[DFT-r2SCAN] Sr5LaIn6 (Cmmm): plasma energy ħω_p = 3.99 eV, vF,rms = 5.99 ×10⁵ m/s, ρ·λ = 19.8 ×10⁻¹⁶ Ω m², minimum plasma energy ħω_p = 3.62 eV, maximum plasma frequency = 4.39 eV, resistivity scaling figure of merit ρλ for the best axis = 17.2 ×10⁻¹⁶ Ω m²
[DFT-r2SCAN] MgZr4SnC2 (P-6m2): plasma energy ħω_p = 3.58 eV, vF,rms = 4.67 ×10⁵ m/s, ρ·λ = 20.5 ×10⁻¹⁶ Ω m², minimum plasma energy ħω_p = 1.62 eV, maximum plasma frequency = 4.23 eV, resistivity scaling figure of merit ρλ for the best axis = 15.0 ×10⁻¹⁶ Ω m²
[DFT-r2SCAN] Mg2Pt5B (I4mm): plasma energy ħω_p = 4.16 eV, vF,rms = 5.35 ×10⁵ m/s, ρ·λ = 16.6 ×10⁻¹⁶ Ω m², minimum plasma energy ħω_p = 3.86 eV, maximum plasma frequency = 4.30 eV, resistivity scaling figure of merit ρλ for the best axis = 15.7 ×10⁻¹⁶ Ω m²
[DFT-r2SCAN] TbPdGa (Pnma): plasma energy ħω_p = 3.70 eV, vF,rms = 4.40 ×10⁵ m/s, ρ·λ = 16.7 ×10⁻¹⁶ Ω m², minimum plasma energy ħω_p = 3.00 eV, maximum plasma frequency = 4.05 eV, resistivity scaling figure of merit ρλ for the best axis = 14.2 ×10⁻¹⁶ Ω m²
[DFT-r2SCAN] TaNi2Zn (Fm-3m): plasma energy ħω_p = 4.41 eV, vF,rms = 3.39 ×10⁵ m/s, ρ·λ = 9.26 ×10⁻¹⁶ Ω m²
[DFT-r2SCAN] SrMgPt2In (I-4m2): plasma energy ħω_p = 5.25 eV, vF,rms = 7.76 ×10⁵ m/s, ρ·λ = 14.5 ×10⁻¹⁶ Ω m², minimum plasma energy ħω_p = 4.91 eV, maximum plasma frequency = 5.88 eV, resistivity scaling figure of merit ρλ for the best axis = 12.9 ×10⁻¹⁶ Ω m²
[DFT-r2SCAN] Hf3Cu4 (I4/mmm): plasma energy ħω_p = 3.90 eV, vF,rms = 4.90 ×10⁵ m/s, ρ·λ = 16.8 ×10⁻¹⁶ Ω m², minimum plasma energy ħω_p = 2.25 eV, maximum plasma frequency = 4.50 eV, resistivity scaling figure of merit ρλ for the best axis = 12.7 ×10⁻¹⁶ Ω m²
[DFT-r2SCAN] Cu5Au2Ge (I4/mmm): plasma energy ħω_p = 7.25 eV, vF,rms = 9.87 ×10⁵ m/s, ρ·λ = 9.40 ×10⁻¹⁶ Ω m², minimum plasma energy ħω_p = 6.90 eV, maximum plasma frequency = 7.41 eV, resistivity scaling figure of merit ρλ for the best axis = 8.89 ×10⁻¹⁶ Ω m²
[DFT-r2SCAN] δ-Pd2Al3 (P-3m1): plasma energy ħω_p = 5.88 eV, vF,rms = 9.81 ×10⁵ m/s, ρ·λ = 14.7 ×10⁻¹⁶ Ω m², minimum plasma energy ħω_p = 4.99 eV, maximum plasma frequency = 6.28 eV, resistivity scaling figure of merit ρλ for the best axis = 13.0 ×10⁻¹⁶ Ω m²
[DFT-r2SCAN] Ag6Au5Sb (Immm): plasma energy ħω_p = 5.91 eV, vF,rms = 9.47 ×10⁵ m/s, ρ·λ = 14.0 ×10⁻¹⁶ Ω m², minimum plasma energy ħω_p = 5.05 eV, maximum plasma frequency = 6.74 eV, resistivity scaling figure of merit ρλ for the best axis = 11.2 ×10⁻¹⁶ Ω m²
[DFT-r2SCAN] Ta6PtSb (Pm-3): plasma energy ħω_p = 2.57 eV, vF,rms = 1.97 ×10⁵ m/s, ρ·λ = 17.1 ×10⁻¹⁶ Ω m², current spin polarisation P = -1 %
[DFT-r2SCAN] BaAu7Ge2 (Cmmm): plasma energy ħω_p = 3.97 eV, vF,rms = 7.30 ×10⁵ m/s, ρ·λ = 24.3 ×10⁻¹⁶ Ω m², minimum plasma energy ħω_p = 3.69 eV, maximum plasma frequency = 4.31 eV, resistivity scaling figure of merit ρλ for the best axis = 21.3 ×10⁻¹⁶ Ω m²
[DFT-r2SCAN] LaMg2 (P63/mmc): plasma energy ħω_p = 2.43 eV, vF,rms = 2.56 ×10⁵ m/s, ρ·λ = 24.7 ×10⁻¹⁶ Ω m², minimum plasma energy ħω_p = 2.16 eV, maximum plasma frequency = 2.55 eV, resistivity scaling figure of merit ρλ for the best axis = 23.5 ×10⁻¹⁶ Ω m²
[DFT-r2SCAN] CaRuIrP2 (I-4m2): plasma energy ħω_p = 3.92 eV, vF,rms = 5.80 ×10⁵ m/s, ρ·λ = 19.2 ×10⁻¹⁶ Ω m², minimum plasma energy ħω_p = 3.62 eV, maximum plasma frequency = 4.47 eV, resistivity scaling figure of merit ρλ for the best axis = 15.7 ×10⁻¹⁶ Ω m²
[DFT-r2SCAN] Sc3Zn4Ge4 (C2/m): plasma energy ħω_p = 3.30 eV, vF,rms = 4.94 ×10⁵ m/s, ρ·λ = 23.2 ×10⁻¹⁶ Ω m², minimum plasma energy ħω_p = 2.79 eV, maximum plasma frequency = 3.93 eV, resistivity scaling figure of merit ρλ for the best axis = 16.7 ×10⁻¹⁶ Ω m²
[DFT-r2SCAN] Pt2PdSn (P4/mmm): plasma energy ħω_p = 2.31 eV, vF,rms = 4.29 ×10⁵ m/s, ρ·λ = 41.3 ×10⁻¹⁶ Ω m², minimum plasma energy ħω_p = 2.05 eV, maximum plasma frequency = 2.43 eV, resistivity scaling figure of merit ρλ for the best axis = 36.7 ×10⁻¹⁶ Ω m²